Calculated properties

r2SCAN gives the (110) facet of InSrBa in No. 216 (8.6 Å thick) a computed band gap of 0.00 eV.
PBEsol gives the (101) facet of RuCeAsO in No. 129 (7.2 Å thick) a work function of 2.94 eV.
HSE06 predicts that the (010) facet of ZrSc₅P₆ in No. 12 (11.1 Å thick) has a work function of 3.80 eV.
PBEsol gives the (11-20) facet of GaZnMn₄C₂ in No. 187 (5.7 Å thick) a work function of 4.23 eV.
HSE06 predicts that MgCu2SnSe4 in I-42m (remark: doubtful) has a computed widest gap near the Fermi level of 0.974 eV.
In experiments on MnCO3 (calcite, R-3c), the ordered moment is 5 μB (for Mn). LDA predicts that MnCO₃ (manganese(II) carbonate) in No. 13 (remark: not the ground state) has a largest spin moment on one atom of 4.807 μB.
HSE06 predicts that Li substituting for Ti in TiCr2 in Fd-3m (1 in 8) has a density of states within about 0.4 eV of the Fermi level of 0.616 states/eV per atom.
PBEsol gives palladium-site cadmium (Cd_Pd) (site 2 of 3) in Sn₂Pd₃Mg₂ in No. 160 (on 1 of 12 sublattice sites) (remark: doubtful) a substitution energy of 1.84 eV.
LDA predicts that a neutral manganese-on-platinum antisite defect (Mn_Pt) (5-fold site) in Sn₄Pt₃MnBa₂ in No. 115 (periodic cell with 30 atoms) has a density of states within about 0.4 eV of the Fermi level of 0.586 states/eV per atom, a spin polarisation near the Fermi level of -8.97 %, a net spin moment of the cell of 14.38 μB and a largest spin moment on one atom of 3.814 μB.
LDA gives Sn₄Ge₄Se₇S₅ in No. 1 (remark: doubtful: it includes the strain energy of another functional's geometry) an energy of mixing from SnGeSe3 and SnGeS3 in the P21/c structure of 20.99 meV/atom.
HSE06 gives a neutral S interstitial in Rb2Pt3S4 in Fmmm (36-atom cell) a computed widest gap near the Fermi level of 2.313 eV and a computed gap between filled and empty levels of 2.313 eV.
SG4 gives the (10-10) facet of AlV₃Nb₂ in No. 194 (8.4 Å thick) a density of states within about 0.2 eV of the Fermi level of 1.220 states/eV per atom.
HSE06 predicts that iron-site chromium (Cr_Fe) in cubic FeBaO₃ in No. 221 (on 1 of 7 sublattice sites) has a density of states within about 0.4 eV of the Fermi level of 0.007 states/eV per atom, a net spin moment of the cell of 26 μB and a largest spin moment on one atom of 4.007 μB.
r2SCAN gives a neutral Ni vacancy in Ni3Cu3S8 in R-3m (28-atom cell) a mean outward shift of the defect site's first shell of neighbours of 0.008 Å and a largest shift of a host atom of 0.126 Å.
r2SCAN predicts that the (100) facet of ZnCoFe in No. 107 (11.4 Å thick) has a work function of 3.90 eV.
r2SCAN gives Mn in P63/mmc a lattice constant a of 2.460 Å and a lattice constant c of 11.94 Å.
LDA gives the (110) surface of Zr2Ni2GaSb in I-42d (4.2 Å film) (remark: doubtful: the gap is so narrow that the bands may be crossed or inverted) a computed band gap of 0.02 eV.
rVV10 gives Ga₉In₁₅Te₁₂As₂Se₁₀ in No. 8 (large pair separation) (remark: doubtful: the reference from which the result counts may be unsound) an interaction energy of the pair (negative for attraction) of -0.117 eV.
vdW-DF3-opt2 gives niobium-site tungsten (W_Nb) (12-fold site) in Nb₅As₄ in No. 87 (on 1 of 15 sublattice sites) a density of states within about 0.4 eV of the Fermi level of 0.432 states/eV per atom.
r2SCAN+D3(BJ) predicts that Sn₂S₂TeSe in No. 26 has a reflectance at 589 nm of 32.37 %, a refractive index at 589 nm of 3.451, an extinction coefficient at 589 nm of 0.775, a refractive index at 193 nm of 1.688 and an extinction coefficient at 193 nm of 2.538.
PBEsol gives the (10-11) facet of Ca₄S₃ in No. 166 (3.4 Å thick) a surface energy of 0.77 J/m2.
r2SCAN predicts that AgYOSe in No. 166 has a hole mass (harmonic mean over directions) of 0.958 m_e.
PBEsol predicts that the (110) surface of InAl5 in P4/mmm (6.3 Å film) has a work function of 4.43 eV.
HSE06 predicts that Mo₁₁HfGe₄ in No. 71 (near pair) has a density of states within about 0.4 eV of the Fermi level of 0.398 states/eV per atom.
SCAN+rVV10 gives a neutral magnesium-on-zinc antisite defect (Mg_Zn) in ZnMg₇ in No. 187 (periodic cell with 48 atoms) (remark: doubtful) a density of states within about 0.4 eV of the Fermi level of 0.318 states/eV per atom.
HSE06 predicts that selenium-site antimony (Sb_Se) in Zn₂MgSSe₂ in No. 119 (on 1 of 10 sublattice sites) has a lattice constant a of 4.016 Å, a lattice constant c of 17.46 Å, a mean distance from the doped site to its 4 nearest neighbours of 2.682 Å and a change in volume per atom of 1.835 %.
In the lab, bulk As2O3 (monoclinic, P21/c) shows a band gap of 4.0 eV. HSE06+D3 gives a 2D sheet of As₂O₃ (arsenic(III) oxide) in No. 5 (4-layer-thick film) a computed band gap of 4.79 eV.
PBEsol predicts that LuLiSTe in No. 156 has a volume of 24.8 Å³/atom.
r2SCAN predicts that a neutral vacancy on the nickel sublattice (V_Ni) (site 3 of 4) in Ga₂ZnNi₉ in No. 123 (pure-element reservoirs, 48-atom supercell) has a defect formation energy of 1.39 eV.
HISS predicts that nickel-site iron (Fe_Ni) in NiTi₄C₂ in No. 63 (on 1 of 6 sublattice sites) has a density of states within about 0.4 eV of the Fermi level of 0.321 states/eV per atom.
r2SCAN gives Mg₂C (dimagnesium carbide) in No. 225 a computed widest gap near the Fermi level of 1.110 eV and a computed gap between filled and empty levels of 1.110 eV.
HSE12s predicts that a neutral vacancy on the ruthenium sublattice (V_Ru) in RuMgLi₂O₄ in No. 10 (periodic cell with 32 atoms) has a computed widest gap near the Fermi level of 0.956 eV, a computed gap between filled and empty levels of 0.175 eV, a net spin moment of the cell of 8 μB and a largest spin moment on one atom of 1.991 μB.